Within r2SCAN, fresnoite-type Rb2V3O8 is found to have a density of 3.39 g cm⁻³, a decomposition energy (negative if stable) of -21 meV per atom and an E_coh of 5.53 eV atom⁻¹.